| crystal | system | theory | remark | result |
|---|---|---|---|---|
| As-substituted 2H-MoTe2 (P63/mmc, 6.25% of the Te sublattice, 1.6×10²¹ dopants/cm³) | bulk layered crystal, periodic array of neutral dopants, at the undoped r2SCAN+rVV10 lattice, no spin-orbit coupling | LAK on r²SCAN+rVV10 geometries | not checked against measurements; its carriers are neither clearly free nor bound | EC,K − E_CBM (undoped host) 0.171 eV; shift on doping of the K conduction valley relative to the conduction band minimum -0.062 eV; Ev − Ev,K (undoped host) 0.025 eV |
| 2H-MoS2:N (P63/mmc, [N] = 7.7×10²⁰ cm⁻³, 2.08% of S sites) | bulk layered crystal, periodic array of neutral dopants, at the undoped r2SCAN+rVV10 lattice, no spin-orbit coupling | HSE06 on r²SCAN+rVV10 geometries | not checked against measurements; its carriers are neither clearly free nor bound | EC,K − E_CBM (undoped host) 0.001 eV; shift on doping of the K conduction valley relative to the conduction band minimum -0.098 eV |
| 2H-MoTe2:S (P63/mmc, [S] = 2.6×10²⁰ cm⁻³, 1% of Te sites) | bulk layered crystal, periodic array of neutral dopants, at the undoped r2SCAN+rVV10 lattice, no spin-orbit coupling | TASK on r²SCAN+rVV10 geometries | not checked against measurements | EC,K − E_CBM (undoped host) 0.026 eV; shift on doping of the K conduction valley relative to the conduction band minimum -0.018 eV; Ev − Ev,K (undoped host) 0.038 eV; doping-induced change in the depth of the K valence valley below the VBM 0.015 eV |